Calculations on the (Ti<sub>Si</sub>–V<sub>Si</sub>) defect complex in 4H-SiC (one Si(h) and one Si(k) site, total magnetic moment 2 μB in charge state 0 and 3 μB in charge state -1, metastable configuration for charge 0) with DD-r2SCAN (remark: the same atoms are lower as another defect; may be a broken-symmetry spin state; the spin is unsure; the pair isn't bound at some charges; such barriers missed their lab check, and real ones can be far lower) yield a ΔE<sub>b</sub> for hole capture, q = -1 (classical, from potential energy curves along the configuration coordinate) of 0.83 eV and a Marcus barrier height for hole trapping at the defect with charge -1 of 0.85 eV.